Simulation summary

TaWMoAs₃ (R3)
functional: r2SCAN+D3(BJ)-ATM
formation energy: -0.28 eV/atom

ScZr2Ge6 (P6/mmm)
functional: PBEsol
formation energy: -0.25 eV/atom

K2ZrWO6 (Fm-3m)
functional: LAK
formation energy: -2.85 eV/atom

CaMgS2 (P4/mmm)
functional: PET-OMat-S (machine-learned potential)
formation energy: -1.72 eV/atom

WCrB₂ (Amm2)
functional: AM05
remark: doubtful: it includes the strain energy of another functional's geometry
formation energy: -0.51 eV/atom

ordered Mg₀.₅Cd₀.₅GeAs₂ (I4̄)
functional: TM
remark: doubtful: it includes the strain energy of another functional's geometry
formation energy: -0.14 eV/atom

Ir₃PtGe₄ (P4/mmm)
functional: LAK
remark: doubtful: it includes the strain energy of another functional's geometry
formation energy: 0.11 eV/atom

Zn3CdHg2Se4Te2 (Cm)
functional: r2SCAN
formation energy: -0.52 eV/atom